Calculated properties

crystal & system & functional & remark & result \\
\hline
the reaction Hf(NH)F* → HfNF* + H* on Hf/N-terminated HfN(100) & - & r2SCAN+rVV10//rev-vdW-DF2 & this method puts whole depositions too far uphill & reaction energy for separately adsorbed reactants and products 0.23 eV \\
Al(CH$_2$CHCH$_2$)(C$_2$H$_5$)(a) → Al(CH$_2$CHCH$_2$)(a) + C$_2$H$_5$(a) at the Al-terminated NiAl(100) surface & - & RPBE//rev-vdW-DF2 & this method puts whole depositions too far uphill & reaction energy for separately adsorbed reactants and products 0.06 eV \\
CCCHC(C)O(ads) → CCCHCC(ads) + O(ads) on Al/Cu-terminated θ-CuAl$_2$(101) & - & r2SCAN+rVV10//rev-vdW-DF2 & not checked against measurements & reaction energy for separately adsorbed reactants and products -0.78 eV \\
*Si$_2$H$_6$ → *SiH$_3$SiH$_2$ + *H on Mo(321) predosed with chlorine to 7.2 atoms nm⁻² & periodic surface cell of 1.11 square nanometres & r2SCAN+rVV10//rev-vdW-DF2 & not checked against measurements; the layer rearranges into a higher form than its reference, and a lower one may exist; an adsorbed state may be short-lived; it may split as it lands; an adsorbate has partly split & reaction energy for separately adsorbed reactants and products -1.63 eV \\
amorphous Si$_3$N$_4$ with F and NH surface densities of 4.3 and 4.3 nm⁻², respectively & etch step (*N)2(*NH)SiF + H2O(g) → (*N)(*NH)SiF(OH) + *NH (H2O breaking the Si-N back bond (to *N)), cleavage of the 1.84 Å bond of the Si initially coordinated by F at 1.59 Å and N at 1.69, 1.80 and 1.84 Å, cell area 1.16 nm² & rev-vdW-DF2//r2SCAN+rVV10 & not checked against measurements; its edge-sharing tetrahedra may be unusually reactive; one patch of a glass that a learned potential made; one site of one small amorphous model; the surface is metastable, as it has a lower form & energy change on forming the product from the separated reactants -1.72 eV \\
Si0.5Ge0.5(100)-(2×1), with one H on each dimer atom & etch step (*GeH)(*Si)2SiH + H(g) → (*Si)2SiH2 + *GeH• (H• breaking the Si-Ge dimer bond, from the Si side), at a site with one Si that starts bonded to H at 1.49, Si at 2.35, Si at 2.36 and Ge at 2.46 Å, whose 2.46 Å bond breaks, 1.22 nm² cell & rev-vdW-DF2//r2SCAN+rVV10 & not checked against measurements; one random arrangement of the alloy & energy change on forming the product from the separated reactants -1.56 eV \\
reaction Pt(CH3)3(Cp)* → Pt(CH2)(CH3)2(Cp)* + H* on Pt(111) & - & rev-vdW-DF2 & this method puts whole depositions too far uphill; an adsorbate's ring lies on the surface, and has nearly left its metal & reaction energy for separately adsorbed reactants and products -1.63 eV \\
amorphous SiO$_2$ with a surface OH density of 4.1 nm⁻² & reaction O-H* + O-Sn(iPr)(NMe2)2* → (O)2Sn(iPr)(NMe2)* + HNMe2 (later ligand exchange; following O-H* + Sn(iPr)(NMe2)3 → O-Sn(iPr)(NMe2)2* + HNMe2; the grafted Sn is bonded to one O of the surface), computational cell spanning 1.45 nm^2 & rev-vdW-DF2//r2SCAN+rVV10 & not checked against measurements; one patch of a glass that a learned potential made & ΔE (reaction, separated products, best site found) 0.38 eV \\
surface reaction Al(Me-amd)(CH$_3$)$_2$* ⟶ Al(CH$_3$)$_2$* + Me-amd* on a Co(0001) slab & Me-amd: N,N'-dimethylacetamidinate & RPBE//rev-vdW-DF2 & this method puts whole depositions too far uphill & reaction energy for separately adsorbed reactants and products 0.20 eV \\
the reaction Al(C2H5)F* → AlF* + C2H5* on Al-terminated D023-ZrAl3(110) & - & r2SCAN+rVV10//rev-vdW-DF2 & this method puts whole depositions too far uphill & reaction energy for separately adsorbed reactants and products 0.55 eV \\
Si(100)-(2×1), with one H on each dimer atom & etch step F2(g) → F (on a further Si and a further Si) + F (on the site's neighbour Si), with the surface's Si-Si parted (the first reaction of F2 near the Si-Si back bond of (*Si)2(*SiH)SiH; biaxially strained by -2%), 1.14 nm² cell & RPBE//r2SCAN+rVV10 & not checked against measurements & energy change on forming the product from the separated reactants -4.54 eV \\
splitting of CCHCO* into co-products CHC* and CO* on the (100) face of iridium & - & rev-vdW-DF2 & not checked against measurements & reaction energy for separately adsorbed reactants and products -1.25 eV \\
the reaction SiI3N(CH3)2* → SiI2N(CH3)2* + I* on Si-terminated Mo5Si3(110) & - & RPBE//rev-vdW-DF2 & not checked against measurements & reaction energy for separately adsorbed reactants and products -1.20 eV \\
reaction OH* → H* + O* on Ru/Si-terminated CsCl-type RuSi(110) precovered with 12.3 Si per nm² & periodic surface cell of 0.97 square nanometres & rev-vdW-DF2 & not checked against measurements & reaction energy for separately adsorbed reactants and products -1.17 eV \\
the reaction AlH(N(CH3)3)* → Al(N(CH3)3)* + H* on Al-terminated Ni2Al3(10-11) & - & RPBE//rev-vdW-DF2 & this method puts whole depositions too far uphill & reaction energy for separately adsorbed reactants and products -0.38 eV \\
the reaction SiH2OCH(CH3)2* → CH3CH(CH3)O* + SiH2* on Si/Ti-terminated C54-TiSi2(131) (axes a < b < c) & - & rev-vdW-DF2 & not checked against measurements & reaction energy for separately adsorbed reactants and products -0.35 eV \\